OCHCHCO adsorbed on Rh(100)
functional: optB88-vdW//rev-vdW-DF2
remark: the same calculation in rev-vdW-DF2 missed its lab check
ΔE_ads (negative for stable adsorption): -2.85 eV
ΔE_form with H₂O, CH₄ and H₂ gases as the energy reference: 2.99 eV

an O vacancy with added H near the interface of amorphous La2O3 on amorphous SiO2, 0.5 Å into the amorphous La2O3 from interface 1
functional: r2SCAN
remark: one site in one model; a metastable level in HSE06; the glass itself may hold the carrier; the passivant doesn't stay bonded at the defect; includes a wider rearrangement of the stack; an unsure charge correction; the same calculation in HSE06 missed its lab check
trap energy ET − EV for the +2/+1 transition, with respect to the a-La₂O₃ valence band: 0.89 eV

parallel bilayer of CdI2-type ZnCl2 in AbC CaB stacking, stacking sequence read from the bottom up, capital letters denote anions
functional: LDA
remark: not checked against measurements
ΔE_stack vs. AbC AbC: 34.90 meV per unit cell
interlayer distance between facing atomic planes: 3.568 Å

gaseous Htfac, name: trifluoroacetylacetone (enol)
functional: binary-encounter-Bethe (BEB) theory on G0W0 levels//ωB97X-D3(BJ)
remark: not checked against measurements
total EI cross section (100 eV): 16.6 Å²
total EI cross section (200 eV): 14.4 Å²
total EI cross section (500 eV): 9.09 Å²
total EI cross section (1000 eV): 5.68 Å²

bare rutile SnO₂(110), ordered monolayer of the phosphonic acid C6H7O3P (R-PO(OH)2 → RPO3H* + H*, R = phenyl, H* on a surface anion), packing density 2.33 molecules/nm², 1 per supercell
functional: r²SCAN+rVV10 on rev-vdW-DF2 geometries
remark: this kind of calculation missed its lab check; sensitive to the slab's thickness; such changes were mostly too negative; protons moved, so the layer isn't quite the equation's product
change in work function after coating, taken as the vacuum-level step with band bending neglected: -1.44 eV

Ge_3≡Ge• + H near the GeO₂/Ge(001) interface, Ge side of interface 2, d = 1.5 Å
functional: HSE06
remark: one site in one model
integrated spin density in charge state 0: 0.00 μB

Hf at the Σ3 (111)[1-10] symmetric tilt grain boundary of bcc Mo, replacing the least crowded molybdenum atom, one solute atom for every 0.69 nm²
functional: r2SCAN
remark: this method missed its lab check
segregation energy ΔE_seg from a bulk Mo substitutional site (negative if bound): -0.35 eV

oxygen vacancy (V_O) close to the interface of SnO(001) with amorphous Al₂O₃, within amorphous Al₂O₃ at 6.1 Å from interface 2, bonded neighbors of site: 3 Al, EF − EV(SnO) = 0, vs. molecular O₂
functional: HSE06+D3(BJ)
remark: one site in one model; not converged with the cell's size; not checked against measurements
formation energy of the defect with charge q = 0: 6.17 eV

niobium (Im-3m, no. 229), Ag solute substituting for Nb at the 71° mixed dislocation with Burgers vector 1/2⟨111⟩, 1/2⟨111⟩(110) slip system, dislocation line along ⟨111⟩, one defect every 8.5 Å along the dislocation
functional: RPBE on PBEsol geometries
remark: the same calculation in r2SCAN missed its lab check in other metals; only the best place tried, as it's hardly bound or is repelled
binding energy to the dislocation (positive = attractive): 0.01 eV

a-In–Ga–Zn–O with cation ratio In:Ga:Zn = 3:1:1, Ga atom (with a share of the trapped electrons; neighbours O at 1.87, 1.91 and 1.95 Å; nearest metal In at 2.63 Å; 1.64 Å from the defect) at an O vacancy with one H 4.0 Å away (charge -1; as H on metal; the missing O was bonded to 2 In and 2 Zn; the metals nearest to the vacant site are Ga at 1.6 Å, In at 1.6 Å, Zn at 2.1 Å, Ga at 3.2 Å and Zn at 3.4 Å)
functional: LAK on r²SCAN geometries
remark: such values missed their lab check; a learned potential made the glass; it may ionize in a larger cell; metals trap two of the electrons, and in HSE06 such forms are almost never as stable as charge +1
⁷¹Ga quadrupolar coupling constant C_Q: -20.7 MHz
asymmetry parameter of the nuclear quadrupole interaction: 0.54

an adlayer of atomic F on Al-terminated Ni2Al3(10-11), 1.21 nm² cell
functional: optB88-vdW//rev-vdW-DF2
remark: not checked against measurements; the surface itself rearranges; at best metastable in rev-vdW-DF2; may be far too high, as forms that rebuild the surface were set aside
E_f per adsorbate at 16.5 nm⁻² (average, referenced to F₂(g)): -4.59 eV

single-layer ZrSe₂ capped with an oppositely oriented CdCl₂ monolayer in the AbC AcB arrangement, site order bottom to top, uppercase = anion, coherently strained layers
functional: rev-vdW-DF2
remark: not checked against measurements
out-of-plane potential difference (top minus bottom, in vacuum): 64.9 mV
rigid-layer shear (C) mode frequency: 15.8 cm⁻¹
LB mode frequency (rigid-layer approximation): 31.5 cm⁻¹

a-In–Ga–Zn–O with cation ratio In:Ga:Zn = 1:4:1, O atom (bonded to 1 In, 2 Ga and 1 Zn; 2.80 Å from the defect) at an O vacancy holding one H (charge -1; as H on metal; the missing O was bonded to 2 Ga and 1 Zn; nearest metals Ga at 1.3 Å, Ga at 1.7 Å, Zn at 2.1 Å, Ga at 3.0 Å and Ga at 3.5 Å)
functional: LAK on r²SCAN geometries
remark: such values missed their lab check; a learned potential made the glass; metals trap two of the electrons, and in HSE06 such forms are almost never as stable as charge +1
¹⁷O NMR quadrupolar coupling parameter C_Q: -4.23 MHz

isolated slab with 6 metal-atom layers built from bulk P42/nmc ZrO₂ in the (101) orientation, bare, 1 La_Zr + 1 F_O per 45 Å² cell in the top cation layer, hkl on a = 3.6, b = 3.6, c = 5.2 Å
functional: r²SCAN+rVV10
remark: not checked against measurements; the k-mesh can miss a band edge
ionisation potential of the dopant-side surface: 6.72 eV
IP (far surface): 7.15 eV
depth of the conduction band minimum below the vacuum level of the face near the dopants: 2.48 eV
χ (surface far from the dopants): 2.91 eV
calculated bandgap (counting any surface states): 4.24 eV

second transition state in the aqueous cleavage of the Ge-Ge bond of Ge(GeH3)(OH)2-GeH3 (a cluster model of germanium) by F⁻, 2 further explicit waters, etchant at 1 mol/L, associative path; at this point: Ge-Ge breaks
functional: ωB97M-V/SMD//B3LYP-D4
Ge(central)–Ge(leaving) Wiberg index: 0.10
intrinsic atomic orbital (IAO) charge on the Ge center: 1.35 e
IAO charge q(Ge) of the leaving atom: -0.39 e

bixbyite indium oxide, Mo_In–V_In, 6-fold O-coordinated In site (mean distance 2.19 Å) and 6-fold O-coordinated In site (mean distance 2.19 Å), total magnetic moment 1 μB for q = +3 and 0 μB for q = +2
functional: r2SCAN
remark: one charge is never the lowest (negative U); a lower electronic state was found; from an extrapolated curve; such barriers missed their lab check, and real ones can be far lower
Marcus-theory energy barrier to electron capture, initial charge +3: 0.00 eV

amorphous SiO2 of low density, reaction Si-O + H2 → Si-H + H-O of one molecule with one Si-O bond, lowest found in a search over such bonds
functional: r²SCAN+rVV10
remark: this method missed its lab check on reaction energies; the glass is a bond-switching model
overall reaction energy from the free gas molecule and guest-free glass to the product (negative if downhill): 0.42 eV

a Si vacancy near the interface of HfO2/SiO2 on Si(001), 7.2 Å into the Si from interface 1, the upper (001) face of Si against SiO2, at a site bonded to 4 Si, Fermi level at the VBM of Si, against Si
functional: r2SCAN
remark: one site in one model; a nearby site is lower; a lower state of another sort isn't counted; not checked against measurements
formation energy of the defect with charge q = +2: 4.17 eV
formation energy of the defect with charge q = +1: 3.87 eV
formation energy of the defect with charge q = 0: 3.96 eV

low-density a-InGaZnO₄ (ρ = 5.24 g/cm³), O atom (neighbours Zn at 1.90 Å (which has 4 O), In at 2.04 Å (4 O), In at 2.15 Å (5 O); 2.36 Å from the defect) at an O vacancy with one H 4.1 Å away (charge 0; as H on metal; the missing O was bonded to 2 In and 1 Zn; the metals nearest to the vacant site are In at 1.8 Å, In at 1.9 Å, Zn at 2.2 Å, Zn at 2.5 Å and In at 3.5 Å)
functional: LAK on r²SCAN geometries
remark: a learned potential made the glass; this form is never the stable one in HSE06
Ns↑ − Ns↓ in the atom's PAW sphere: 0.005 electrons
spin-up minus spin-down p occupancy of the atom's PAW sphere: 0.083 electrons

clean (111) surface of iridium, C atom (in C6H18HfN3; bonded to 3 H and N; C-N 1.45 Å) of the adsorbed product of the step Hf(NMe2)4 → Hf(NMe2)3* + NMe2*, coverage 0.98 × 10¹⁴ cm⁻²
functional: RPBE ΔSCF on r²SCAN+rVV10 geometries
remark: not checked against measurements; the product may have lower forms; the hole is probably overscreened in this small cell
core-level C 1s binding-energy shift (relative to C bonded to 3 H and N in gaseous Hf(NMe2)4, a mean over 8 such atoms, after adding the adsorbate-free surface's work function): 0.15 eV

zirconium silicate (I4₁/amd, no. 141), Mn_Si defect
functional: r2SCAN
remark: this charge state isn't settled
minimum Mn–O interatomic distance in charge state +3: 1.61 Å
off-centre displacement of the Mn atom at charge +3: 0.00 Å

8-formula-unit SrTiO₃ perovskite supercell with 2 Ca substituted for Sr and 2 Zr for Ti, single quasirandom supercell with P1 symmetry at zero stress, pseudocubic axes a, b, c from shortest to longest
functional: PBEsol on r²SCAN+rVV10 geometries
remark: not checked against measurements
avg. Ca Born effective charge (BEC, aa component): 2.55 e
average Ca Born charge Z* parallel to b: 2.48 e
average dynamical effective charge of calcium in the c direction: 2.54 e
avg. Sr Born effective charge (BEC, aa component): 2.51 e
average Sr Born charge Z* parallel to b: 2.53 e
average dynamical effective charge of strontium in the c direction: 2.57 e

wurtzite-phase Al₀.₆₇Sc₀.₃₃N(0001) layer between two molybdenum (110) contacts held at the same potential, 8 cation planes thick, ordered alloy with zigzag chains of the rarer cation, bcc Mo strained to fit the film, single domain, with Ti in place of the metal of the electrode's first plane at its top interface, polarized away from the top interface
functional: RPBE on r²SCAN+rVV10 geometries
remark: the same calculation in HSE06 missed its lab check
electron Schottky barrier height with polarization pointing away from the interface: 0.43 eV
Schottky barrier for electrons ΦBn (P toward the contact): 1.32 eV
hole Schottky barrier height with polarization pointing away from the interface: 2.60 eV
hole SBH at the interface on the head side of the polarization vector: 1.71 eV

a-In–Ga–Zn–O with cation ratio In:Ga:Zn = 2:1:3, O atom (neighbours Zn at 1.98 Å (which has 4 O), Ga at 2.00 Å (5 O), Zn at 2.05 Å (4 O), In at 2.28 Å (6 O)), quenched structure 6, no defects, broadening of 1 eV, energy axis shifted so the ZnO peak matches experiment
functional: r²SCAN with half a core hole
remark: such values missed their lab check; a learned potential made the glass
oxygen K-edge XAS onset (0.25 Mb cross-section threshold): 532.26 eV
centroid energy of the O K-edge absorption spectrum between 528 and 548 eV: 538.33 eV
O K-edge XAS peak position (1st of 2 peaks): 535.9 eV
energy of the 2nd of 2 maxima in the oxygen K-edge X-ray absorption spectrum: 541.5 eV